Computed values

Within r²SCAN, La3Ag2Tl (space group P-3m1) is found to have a cell volume per atom of 29.1 Å^3/atom.

Nb2VC2 (space group C2/c) (spin-orbit: if heavy) was studied in r²SCAN, where its r2SCAN square-wire resistivity ρ (w = 8 nm, T = 300 K, any SOC correction included) equals 43.2 uOhm cm.

Within HSE06, Sr2Ta2O7 (space group C2/m) is found to have a calculated minimum direct energy gap of 6.35 eV. Experiment gives Sr2Ta2O7 (Cmcm) a band gap of 4.6 eV (powder).

Within r²SCAN, Ta$_4$GaSi (space group P4/mcc, No. 124) is found to have a spectral width of the hyperbolic region of 0.00 eV, a C* (CIE L*C*h) of 2, a color coordinate L* of 78, an a* (redness/greenness) of -1, a b* value of 2 and a lowest plasma energy E$_p$ over electric-field directions of 2.62 eV.